DFT results

LiNdO6Ti2 (111) surface in Pmc21, orthorhombic by DFT-r2SCAN -> surface energy 1.22 J m⁻²
CuNi35Pd6Ta14 (001) surface in Pm, monoclinic, without spin polarization by DFT-r2SCAN -> surface energy 1.77 J m⁻²
AgSSb (201) surface in Pnma, orthorhombic by r2SCAN+rVV10 -> surface energy 0.44 J m⁻²
Nb4S4V (110) surface in I4/m, tetragonal by DFT-r2SCAN -> surface energy 0.82 J m⁻²
Bi3Mn2S7SbSe (010) surface in Cm, monoclinic by r2SCAN+rVV10 -> surface energy 0.63 J m⁻²
Ca2F4LiLu2NaO8Si2 (101) surface in Fdd2, orthorhombic by DFT-r2SCAN -> surface energy 0.90 J m⁻²
Cl2InLi3Se2 (114) surface in P-4m2, tetragonal by r2SCAN+rVV10 -> surface energy 0.45 J m⁻²
NiZnAs in P-42m, (100) surface, no spin by DFT-r2SCAN (remark: perhaps lowered by a distortion) -> surface energy 0.79 J m⁻²
HfRh (111) surface in Cmcm, orthorhombic by DFT-r2SCAN -> surface energy 1.85 J m⁻²
Mo2N8Re4V3 (001) surface in Pmn21, orthorhombic by DFT-r2SCAN -> surface energy 2.83 J m⁻²
AlGa2N3 (101) surface in I-4m2, tetragonal by DFT-r2SCAN (remark: may be polar) -> surface energy 2.83 J m⁻²
kesterite BeCu2Se4Sn (110) surface by DFT-r2SCAN (remark: may be polar) -> surface energy 0.50 J m⁻²
La2O3 (100) surface in Pbcn, orthorhombic by DFT-r2SCAN -> surface energy 0.80 J m⁻²
Ca5Ga19Si (101) surface in I4, tetragonal by DFT-r2SCAN -> surface energy 0.76 J m⁻²
Mn9Cu2Al5 in P4mm, (001) surface by DFT-r2SCAN -> surface energy 1.76 J m⁻²
Ca2Mg9Rh4 (101) surface in I4/mmm, tetragonal by DFT-r2SCAN -> surface energy 0.88 J m⁻²
Lu8O11 (010) surface in Cc, monoclinic by DFT-PBEsol -> surface energy 1.69 J m⁻²
AsSe3Tl3 (12-32) surface in R3m, rhombohedral by r2SCAN+rVV10 -> surface energy 0.34 J m⁻²
Al15Sn8O28(PO4) in P1, (001) surface by DFT-r2SCAN (remark: may be polar) -> surface energy 0.82 J m⁻²
Al5Pd2 (001) surface in I4/mmm, tetragonal by DFT-PBEsol -> surface energy 1.17 J m⁻²
NaTlCu12Al16Th2O48 in F23, (100) surface by DFT-r2SCAN (remark: may be polar) -> surface energy 1.84 J m⁻²
Ac8O24Sc7Y (011) surface in P-1, triclinic by DFT-r2SCAN -> surface energy 1.21 J m⁻²
BaBi2O4 (110) surface in C2/c, monoclinic by r2SCAN+U -> surface energy 0.28 J m⁻²
WRu2Ir in P4/mmm, (110) surface by DFT-r2SCAN -> surface energy 3.24 J m⁻²
Ti6Ru6OsAl in R-3, (8-3-52) surface by DFT-r2SCAN -> surface energy 3.04 J m⁻²
BaCa2O12Te2Zn3 (001) surface in I41/acd, tetragonal by DFT-r2SCAN (remark: may be polar) -> surface energy 1.20 J m⁻²
CClPa2 (0001) surface in R-3m, rhombohedral by r2SCAN+rVV10 -> surface energy 0.83 J m⁻²
CuKO5Te (021) surface in P21/m, monoclinic by r2SCAN+rVV10 -> surface energy 0.66 J m⁻²
K19InSn(CN2)11 in P1, (011) surface by r2SCAN+rVV10 (remark: perhaps lowered by a distortion) -> surface energy 0.42 J m⁻²
CrFe2 (0001) surface in P-3m1, trigonal by DFT-r2SCAN -> surface energy 2.46 J m⁻²
In3Ni (010) surface in Cm, monoclinic, without spin polarization by RPBE -> surface energy 0.55 J m⁻²
Al2NiO (001) surface in I-4m2, tetragonal, without spin polarization by DFT-r2SCAN -> surface energy 0.07 J m⁻²